r2SCAN with spin–orbit coupling run on Pd14CuGa in Amm2 finished: MAE = 0.024 meV per magnetic atom
r2SCAN with spin–orbit coupling run on V2CrCo3 in Cmmm finished: MAE = 0.058 meV per magnetic atom
r2SCAN with spin–orbit coupling run on cesium molybdenum bromide (Cs3Mo2Br9) in P63/mmc finished: MAE = 0.015 meV per magnetic atom
r2SCAN with spin–orbit coupling run on LaRh2Cu4 in I4/mmm finished: MAE = -1.8 meV per magnetic atom